Computed values

With PET-MAD-S 1.6 (machine-learned potential), we obtain for Ag2I3 [R-3c] a B_0 of 31 GPa.
With DFT-LDA, we obtain for BaSrHf2O6 [Fm-3m] an E_form of -3.68 eV per atom.